crystal & symmetry & system & method & remark & result \\
\hline
clean amorphous InGaZnO4 & - & F atom (bonded to W, and to Ga of the surface) of intact adsorbed WF6, θ = 0.86 nm⁻² & r2SCAN+rVV10 & one small patch, and a learned potential made the glass; partly dissociated, with a bond stretched by over 18%; a bond of the surface opens & F–W bond length 2.24 Å; F(adsorbate)-Ga(surface) bond distance 1.84 Å; Δz above the uppermost heavy atom of the adsorbate-free surface 0.5 Å \\
isolated neutral K–As atom pair & - & putative electronic ground state & scalar-relativistic r2SCAN & - & energy of the HOMO with the atoms 0.5 Å apart -3.76 eV; energy of the HOMO with the atoms 0.6 Å apart -3.64 eV; energy of the HOMO with the atoms 0.7 Å apart -3.34 eV; energy of the HOMO with the atoms 0.8 Å apart -3.22 eV; energy of the HOMO with the atoms 0.9 Å apart -3.86 eV; energy of the HOMO with the atoms 1 Å apart -3.89 eV \\
amorphous MgAl2O4 & - & reaction Mg-O + H2O → Mg-OH + H-O of one molecule with one Mg-O bond, at one 2.27 Å bond picked for a low transition state, with the attacked Mg bonded to 5 O, and the leaving O to 2 Al and 2 Mg at angles of 86°, 89° and 127° to the bond, before the molecule comes & r2SCAN+rVV10 & a learned potential made the glass & net charge on the attacked Mg by Bader partitioning 1.70 e; Bader charge q(O) of the leaving atom -1.67 e \\
bare Ru(0001) & - & tetraisopropoxohafnium adsorbed, 1.57 nm² cell & transition-state theory on optB88-vdW//r2SCAN+rVV10 & not checked against measurements & activation energy of non-dissociative desorption at 250 °C (Arrhenius) 2.93 eV; log10 of the first-order rate constant for molecular desorption in s⁻¹ at 150 °C -12.7; log10 of the first-order rate constant for molecular desorption in s⁻¹ at 250 °C -6.0; log10 of the first-order rate constant for molecular desorption in s⁻¹ at 350 °C -1.5; log10 of the first-order rate constant for molecular desorption in s⁻¹ at 450 °C 1.8 \\
monoclinic (P21/c) ZrO2 with Ce on 6.25% of the cation sites & - & stress-free, one quasi-random Zr30Ce2O64 cell & GGA-PBEsol & not checked against measurements & relative energy with respect to the ferroelectric Pca2_1 phase -39.4 meV per formula unit \\
gaseous IrCp(CO) & - & name: carbonyl(cyclopentadienyl)iridium & ωB97M-V//ωB97X-D3(BJ) & not checked against measurements; a ground state's spin is unsure & ionisation energy (vertical) 7.14 eV; adiabatic IE 6.87 eV; vertical EA 1.28 eV; adiabatic electron affinity Eea 1.53 eV \\
the gas-phase reaction Zr(NMe2)3(OiPr) → Zr(NMe2)3 + OiPr & - & - & PBE0-D3(BJ) & not checked against measurements & DH_298 (bond dissociation enthalpy) 469.4 kJ/mol; reaction entropy change at 298 K, 1 bar 169 J/(mol K) \\
4H-silicon carbide & - & O–vacancy defect pair (O_C–V_Si), 4H polytype, charge +1, spin 3/2, on the hexagonal site of C and the quasi-cubic site of Si, about Cs symmetry, nucleus: C with 4 Si at 1.88 to 1.90 Å, 2.9 Å from the atom with the most spin, mean of 3 alike & PBEsol on HSE06 geometries & a state with opposed spins is lower; not HSE06's ground state & ¹³C Fermi contact term a 6.21 MHz; anisotropic ¹³C HFC A_aniso (A∥ = A_iso + 2A_aniso) 2.00 MHz; Voronoi spin population of the atom 0.057 electrons \\
O-Ru(CO)3(tmm·H)* on amorphous SiO2 (4.1 OH nm⁻²) formed by chemisorption of Ru(tmm)(CO)3 at a surface O-H site & - & reaction Ru(CO)3(tmm·H)* + H2 → Ru(CO)2(tmm·H)(H2)* + CO, supercell area 1.45 nm², p_gas = 10 Pa & transition-state theory on optB88-vdW//r2SCAN+rVV10 & not checked against measurements; a lower path may exist; one patch of a glass that a learned potential made; the ligand could probably leave far faster unaided; the slab has a lower form; with estimated vibrations & lg(r_net / s⁻¹) per site, competing pathways excluded, T = 150 °C -14.2; lg(r_net / s⁻¹) per site, competing pathways excluded, T = 250 °C -10.8; lg(r_net / s⁻¹) per site, competing pathways excluded, T = 350 °C -8.5; lg(r_net / s⁻¹) per site, competing pathways excluded, T = 450 °C -6.8 \\
gaseous Cu(Me-amd)2 & - & Me-amd: N,N'-dimethylacetamidinato & PBE0-D3(BJ) & - & molecular dipole moment 0.01 D; highest occupied molecular orbital eigenvalue, ε_HOMO -5.24 eV; calculated H-L gap 4.14 eV; zero-point vibrational correction 684.3 kJ/mol; S⦵(298 K) 594 J/(mol K); harmonic vibrational frequency of the most intense IR band 1620 1/cm \\
an isolated pair of neutral Li and K atoms & - & lowest electronic state found & scalar-relativistic r2SCAN & - & energy of the HOMO with the atoms 2 Å apart -3.22 eV; energy of the HOMO with the atoms 2.2 Å apart -3.14 eV; energy of the HOMO with the atoms 2.4 Å apart -3.07 eV; energy of the HOMO with the atoms 2.6 Å apart -3.00 eV; energy of the HOMO with the atoms 2.8 Å apart -2.93 eV \\
first intermediate in the aqueous cleavage of the Si-Si bond of Si(OH)3-SiH3 (a cluster model of silicon) by F⁻ & - & 2 further explicit waters, etchant at 1 mol/L, associative path; at this point: adduct & B3LYP-D4/C-PCM & - & Si-Si bond distance (bond to the leaving group) 2.354 Å; internuclear separation R(Si–F) of the new bond 1.797 Å; angle subtended at the central atom by the added group and the leaving group 85 ° \\
O vacancy that has trapped two H in amorphous Ga–Zn oxide of composition Ga:Zn = 1:1 & - & - & r2SCAN meta-GGA & a learned potential made the glass; not checked against measurements & std. dev. of the lowest single-hop energy barrier over sites, H migration among metal sites, charge state 0 0.56 eV; site-to-site standard deviation of the minimum single-hop activation energy for 2 M–H → H2 (q = 0) 0.29 eV; site-to-site standard deviation of the lowest single-hop barrier from two metal-bound H atoms to one metal-bound H and a hydroxyl group in charge state 0 0.19 eV \\
regular Hf-O bond near the interface of monoclinic HfO2(001) on amorphous SiO2 & - & 0.3 Å into the monoclinic HfO2 from interface 1, total charge 0, reaction: Hf-O + HF → Hf-F + H-O & HSE06 hybrid DFT & one path at one site in one model; the bonds that change differ from those named; not checked against measurements & initial-state energy relative to the isolated neutral site and gas-phase HF -0.19 eV; ETS − E(site⁰) − E(HF, gas) 0.14 eV; final-state energy relative to the isolated neutral site and gas-phase HF -0.26 eV \\
amorphous Al2O3 with 7.2 OH per 100 Å² of surface & - & bis(ethylcyclopentadienyl)ruthenium adsorbed on a full inhibitor layer of bis(dimethylamino)dimethylsilane (bound by SiMe2(NMe2)2 + H* → SiC4H12N* + C2H7N; 1.8 per nm²), less one molecule per cell,, surface cell area 1.11 nm² & transition-state theory on HSE06-D3(BJ)//r2SCAN+rVV10 & not checked against measurements; one patch of a glass that a learned potential made; the slab has a lower form; with estimated vibrations & activation energy of non-dissociative desorption at 250 °C (Arrhenius) 1.16 eV; log10 of the first-order rate constant for molecular desorption in s⁻¹ at 150 °C 4.3; log10 of the first-order rate constant for molecular desorption in s⁻¹ at 250 °C 7.0; log10 of the first-order rate constant for molecular desorption in s⁻¹ at 350 °C 8.8 \\
atomic S on the Al(111) surface & - & 2.0 S atoms/nm², most stable site & rev-vdW-DF2 & - & S z-coordinate relative to the top atoms of the clean slab (positive towards vacuum) 1.54 Å; d_min(S–Al) 2.35 Å; net charge on sulfur (Bader partitioning) -1.53 e \\
w-GaN:Sb with Sb at 16.7% of cation sites & - & cell and ions relaxed to zero stress, one Ga40Sb8N48 SQS cell, single ferroelectric domain & HSE06 hybrid DFT & not checked against measurements & elastic stiffness coefficient c11 (Voigt notation) 292 GPa; elastic stiffness coefficient c12 (Voigt notation) 105 GPa; elastic stiffness coefficient c13 (Voigt notation) 92 GPa; elastic stiffness coefficient c33 (Voigt notation) 313 GPa; elastic stiffness coefficient c44 (Voigt notation) 81 GPa \\
gas-phase dissociative ionization e⁻ + InEt2Cl → InEtCl + C2H5⁺ + 2 e⁻ & - & - & B2GP-PLYP-D3(BJ)//ωB97X-D3(BJ) & not checked against measurements & thermodynamic threshold energy at 0 K 10.41 eV \\
amorphous indium gallium zinc oxide with an atomic ratio of In:Ga:Zn = 1:1:2 & - & O atom (bonded to 2 Ga and 1 Zn; 2.98 Å from the defect) at interstitial H (charge -1; as a hydroxyl; nearest metals Ga at 2.3 Å, Zn at 2.4 Å, Zn at 2.5 Å, Ga at 2.6 Å and In at 2.8 Å) & HSE06 on r2SCAN geometries & such values missed their lab check; a learned potential made the glass; metals trap two of the electrons, and in HSE06 such forms are almost never as stable as charge +1; includes a lasting rearrangement of the glass & nuclear quadrupole coupling constant C_Q of ¹⁷O -4.55 MHz \\
amorphous In-Ga-Zn oxide (In:Ga:Zn = 5:1:3) & - & O atom (bonded to 4 In; to 3 In and 1 Zn without the defect; 3.92 Å from the defect) at an O vacancy holding two H (charge +2; as one H on metal and a hydroxyl; the missing O was bonded to 3 In and 1 Zn; nearest metals In at 2.1 Å, In at 2.1 Å, In at 2.6 Å, Zn at 2.7 Å and In at 3.6 Å) & LAK on r2SCAN geometries & such values missed their lab check; a learned potential made the glass; includes a lasting rearrangement of the glass & nuclear quadrupole coupling constant C_Q of ¹⁷O 2.51 MHz \\
Al(N(CH3)2)Br_ads → Al(N(CH3)2)_ads + Br_ads on Al3Ta(110) (Al termination) & - & - & rev-vdW-DF2 & this method puts whole depositions too far uphill & energy of reaction with all species adsorbed separately 0.70 eV \\
the gas-phase dissociative ionization e⁻ + Li(OAc) → Li + OAc⁺ (rearranged) + 2 e⁻ & - & - & r2SCAN-D4//ωB97X-D3(BJ) & not checked against measurements & thermodynamic threshold energy at 0 K 12.79 eV \\
dissociation of SiH3N(C(CH3)(NCH3))(CH3)* into SiH2N(C(CH3)(NCH3))(CH3)* and H* on Si-terminated CoSi2(111) & - & - & RPBE//rev-vdW-DF2 & the saddle is mainly another motion than the bond's breaking; the reactant is unbound in this method, so this means little & forward activation barrier from the adsorbed reactant 0.52 eV \\
HfF4(100) & - & reaction Hf* + 4 F* + 4 C2H6(g) → Hf vacancy + Hf(C2H5)4(g) + 4 HF(g) at a top Hf atom (originally bonded to 6 F), 1.52 nm² cell & RPBE//r2SCAN+rVV10 & r2SCAN+rVV10 missed its lab check on which materials etch & energy of the overall reaction per atom removed 10.95 eV \\
AlN(0001) with 3/4 ML NH2 and 1/4 ML NH3 on the top-layer Al atoms & - & reaction N-H* + MoCp2H2 → N-MoH2(C5H5)* + CpH (MoCp2H2 = bis(cyclopentadienyl)dihydridomolybdenum), surface cell area 1.00 nm² & r2SCAN+rVV10 & this method missed its lab check on barriers; the polar slab has an unscreened field & transition-state energy relative to the adsorbed state 3.25 eV; transition-state energy referenced to the reactants at infinite separation 2.55 eV \\
alpha-Si3N4 & P31c & interstitial Cr & HSE06 hybrid DFT & a lower state may be missing; this method missed its lab check on levels & ZPL of the conduction-band-to-defect transition (initial charge state +2) 4.11 eV; reorganization energy for electron capture by the q = +2 defect 1.08 eV; mean phonon energy of the q → q − 1 electron-capture transition with q = +2 67 meV; lower bound on the Huang–Rhys factor S for electron capture in charge state +2 16.2; configuration-coordinate crossing-point barrier for electron capture by the +2 charge state 2.11 eV; Eem (radiative e⁻ capture, initial charge +2) 3.02 eV \\
single Zn atom on S-deficient freestanding monolayer 1T-ZrS2, one S atom removed from the top surface & - & adsorbed from above & r2SCAN+rVV10 & - & Bader partial charge of zinc 0.10 e; r_min(Zn–Zr) 3.07 Å \\
amorphous HfO2 with 6.7 OH per 100 Å² of surface & - & reaction O-H* + Hf(NMe2)4 → O-Hf(NMe2)3* + HNMe2 (Hf(NMe2)4 = tetrakis(dimethylamido)hafnium) at a full inhibitor layer of (diethylamino)trimethylsilane (bound by SiMe3(NEt2) + H* → SiC3H9* + C4H11N; 2.5 per nm²), less one molecule per cell,, surface cell area 1.19 nm² & ωB97M-V//r2SCAN+rVV10 & not checked against measurements; one patch of a glass that a learned potential made & reaction energy from the separated reactants to the adsorbed products -1.91 eV \\
bare Mo(110) surface relative to amorphous SiO2 with 4.1 OH nm⁻² & - & initial uptake of MoCl5 after the inhibitor 1,3-dimethylimidazol-2-ylidene (100 Pa; a full layer wherever it stays), precursor partial pressure 10 Pa & transition-state theory on r2SCAN+rVV10 (no better than guessing on published processes) & this method missed its lab check on sticking probabilities; first steps on ideal surfaces, not a film's selectivity; one patch of a glass that a learned potential made; the slab has a lower form; this approach missed its lab check on selectivity; uptake on Mo(110) may be too high; uptake on SiO2 may be too low & log10[uptake rate on Mo(110) / uptake rate on SiO2] at 250 °C 0.0; log10[uptake rate on Mo(110) / uptake rate on SiO2] at 400 °C 1.8; log10[uptake rate on Mo(110) / uptake rate on SiO2] at 550 °C 2.2 \\
the reaction cyclo[CCHCH(O)CHCH]* + O* → cyclo[CCCH(O)CHCH]* + OH* on Ir(211) & - & - & rev-vdW-DF2 & not checked against measurements & energy of reaction with all species adsorbed separately 0.01 eV \\
first-order saddle point on the gas-phase ligand-exchange pathway from Rh(CH2CHCH2)3 + SiH2Cl2 to RhH(CH2CHCH2)2 + SiHCl2CH2CHCH2 & - & singlet pathway & ωB97X-D3(BJ) & - & Rh-C distance (breaking bond) 2.35 Å; Mayer bond index of the breaking Rh···C bond 0.36; Si-H distance (breaking bond) 1.78 Å; Mayer bond index of the breaking Si···H bond 0.37; distance between the Rh and H atoms of the bond being made 1.59 Å; Mayer bond order of the forming Rh-H bond 0.52 \\
wurtzite Al0.75Sc0.25N with Si on 2.08% of the cation sites and C on 2.08% of the anion sites & - & stress-free, one quasi-random Al35Sc12SiCN47 cell & DFT-LDA & the same calculation in r2SCAN+rVV10 missed its lab check & ε∞ (E ⊥ c) 5.21; extraordinary component of the high-frequency dielectric tensor, E ∥ c 5.50 \\